DFT-r2SCAN gives Cu3CaO4 (space group Pm-3n) a calculated E_gap of 0.20 eV.